First-principles data

Q: What does r²SCAN give for PdF2-type NiF2?
A: The ΔEf is -2.21 eV per atom.
When NiF2 (P42/mnm) is measured, the formation enthalpy is -157.2 kcal/mol, or -2.272 eV/atom (298 K).

Q: What does r²SCAN give for half-Heusler HfRhSb (space group F-43m)?
A: The ΔEf is -1.06 eV per atom.